* In₂TeS₄ (I4/m): HSE06 hybrid DFT complexity factor of the electrons in HSE06 3.9, electron mass in HSE06, in the lightest direction 0.32 mₑ, electron mass in HSE06, in the heaviest direction 0.34 mₑ, least vertical distance from the electrons' band to the next, near its edge, in HSE06 0.93 eV, assured complexity factor of the electrons in HSE06 3.9, assured density-of-states mass of the electrons in HSE06 0.82 mₑ